Simulation summary

compound & symmetry & case & method & result \\
\hline
tetragonal AgAl5Co4 & P4/mmm, no. 123 & - & PET-OMat-S (machine-learned potential) & Voigt–Reuss–Hill shear modulus 77.14 GPa; VRH-averaged elastic modulus E 196.3 GPa; elastic stiffness constant C11 243.2 GPa; elastic stiffness constant C12 99.00 GPa; elastic stiffness constant C13 108.2 GPa; elastic stiffness constant C33 184.5 GPa \\
rhombohedral CCuN2 & R-3m, no. 166 & - & PET-OMAD-S (machine-learned potential) & Voigt–Reuss–Hill shear modulus 20.18 GPa; VRH-averaged elastic modulus E 57.30 GPa; elastic stiffness constant C11 118.9 GPa; elastic stiffness constant C12 94.31 GPa; elastic stiffness constant C13 96.29 GPa; elastic stiffness constant C33 379.7 GPa \\
Cs2Te5 & C2/m & - & PET-OMAD-S (machine-learned potential) & Voigt–Reuss–Hill shear modulus 8.23 GPa; VRH-averaged elastic modulus E 21.26 GPa; Poisson's ratio (Voigt–Reuss–Hill average) 0.291; longitudinal sound velocity v_l (polycrystalline) 2.276 km s⁻¹; transverse wave speed c_T in a polycrystalline solid 1.235 km s⁻¹; Debye temperature derived from elastic moduli 120.2 K \\
trigonal N4Nb2TiV & P3m1, no. 156 & - & MACE-MPA-0 (machine-learned potential) & Voigt–Reuss–Hill shear modulus 149.9 GPa; VRH-averaged elastic modulus E 391.1 GPa; elastic stiffness constant C11 548.3 GPa; elastic stiffness constant C12 192.3 GPa; elastic stiffness constant C13 226.5 GPa; elastic stiffness constant C33 620.7 GPa \\
orthorhombic HgSeTeZn & Pmm2, no. 25 & with the lattice vectors of CdZnSeTe & SevenNet-l3i5 (machine-learned potential) & Voigt–Reuss–Hill shear modulus 14.72 GPa; VRH-averaged elastic modulus E 39.79 GPa; Poisson's ratio (Voigt–Reuss–Hill average) 0.351; longitudinal sound velocity v_l (polycrystalline) 3.112 km s⁻¹; transverse wave speed c_T in a polycrystalline solid 1.490 km s⁻¹; Debye temperature derived from elastic moduli 161.3 K \\
orthorhombic AuCaO2 & Cmmm, no. 65 & - & SevenNet-0 (machine-learned potential) & Voigt–Reuss–Hill shear modulus 31.70 GPa; VRH-averaged elastic modulus E 85.69 GPa; Poisson's ratio (Voigt–Reuss–Hill average) 0.352; longitudinal sound velocity v_l (polycrystalline) 4.243 km s⁻¹; transverse wave speed c_T in a polycrystalline solid 2.029 km s⁻¹; Debye temperature derived from elastic moduli 278.6 K \\
rhombohedral As3Ga4InP2 & R3m, no. 160 & - & PET-OMat-S (machine-learned potential) & Voigt–Reuss–Hill shear modulus 36.56 GPa; VRH-averaged elastic modulus E 91.63 GPa; elastic stiffness constant C11 114.5 GPa; elastic stiffness constant C12 37.07 GPa; elastic stiffness constant C13 30.74 GPa; elastic stiffness constant C33 131.1 GPa \\
In5Al3P4Sb4 & R3m & - & PET-OMAD-S (machine-learned potential) & Voigt–Reuss–Hill shear modulus 24.00 GPa; VRH-averaged elastic modulus E 62.74 GPa; elastic stiffness constant C11 89.25 GPa; elastic stiffness constant C12 37.15 GPa; elastic stiffness constant C13 32.83 GPa; elastic stiffness constant C33 104.9 GPa \\
tetragonal Li8Pd & I4/mmm, no. 139 & - & MACE-MPA-0 (machine-learned potential) & Voigt–Reuss–Hill shear modulus 9.20 GPa; VRH-averaged elastic modulus E 24.36 GPa; elastic stiffness constant C11 40.22 GPa; elastic stiffness constant C12 8.68 GPa; elastic stiffness constant C13 19.90 GPa; elastic stiffness constant C33 31.14 GPa \\
trigonal BaIO6Tl & P312, no. 149 & - & r2SCAN & Voigt–Reuss–Hill shear modulus 29.51 GPa; VRH-averaged elastic modulus E 78.77 GPa; elastic stiffness constant C11 156.5 GPa; elastic stiffness constant C12 96.62 GPa; elastic stiffness constant C13 47.12 GPa \\
tetragonal Ag8Pb & I4/mmm, no. 139 & - & PBEsol & Voigt–Reuss–Hill shear modulus 26.36 GPa; VRH-averaged elastic modulus E 72.86 GPa; elastic stiffness constant C11 143.3 GPa; elastic stiffness constant C12 71.27 GPa; elastic stiffness constant C13 92.93 GPa; elastic stiffness constant C33 125.1 GPa \\
cubic Cr6PbSn & Pm-3, no. 200 & - & MACE-MPA-0 (machine-learned potential) & Voigt–Reuss–Hill shear modulus 23.51 GPa; VRH-averaged elastic modulus E 66.91 GPa; elastic stiffness constant C11 233.2 GPa; elastic stiffness constant C12 100.8 GPa; elastic stiffness constant C44 9.70 GPa; Poisson's ratio (Voigt–Reuss–Hill average) 0.423 \\
monoclinic Au2NaRb3Sb2 & Pm, no. 6 & with the lattice vectors of K3NaAu2Sb2 & SevenNet-0 (machine-learned potential) & Voigt–Reuss–Hill shear modulus 4.34 GPa; VRH-averaged elastic modulus E 12.24 GPa; Poisson's ratio (Voigt–Reuss–Hill average) 0.411; longitudinal sound velocity v_l (polycrystalline) 2.228 km s⁻¹; transverse wave speed c_T in a polycrystalline solid 0.865 km s⁻¹; Debye temperature derived from elastic moduli 91.17 K \\
Zr4PtSi4 & C2/m & - & PET-OMat-S (machine-learned potential) & Voigt–Reuss–Hill shear modulus 85.57 GPa; VRH-averaged elastic modulus E 215.0 GPa; Poisson's ratio (Voigt–Reuss–Hill average) 0.256; longitudinal sound velocity v_l (polycrystalline) 6.050 km s⁻¹; transverse wave speed c_T in a polycrystalline solid 3.464 km s⁻¹; Debye temperature derived from elastic moduli 442.2 K \\
tetragonal BGeNi4 & P4/mmm, no. 123 & with the lattice vectors of Ni4BSi & PET-OMat-S (machine-learned potential) & Voigt–Reuss–Hill shear modulus 48.18 GPa; VRH-averaged elastic modulus E 135.0 GPa; elastic stiffness constant C11 287.2 GPa; elastic stiffness constant C12 183.0 GPa; elastic stiffness constant C13 195.4 GPa; elastic stiffness constant C33 321.1 GPa \\
tetragonal Hg2STe2Zn & I-4m2, no. 119 & - & Stillinger-Weber (force field) & Voigt–Reuss–Hill shear modulus 17.27 GPa; VRH-averaged elastic modulus E 46.54 GPa; elastic stiffness constant C11 72.32 GPa; elastic stiffness constant C12 35.62 GPa; elastic stiffness constant C13 42.99 GPa; elastic stiffness constant C33 71.05 GPa \\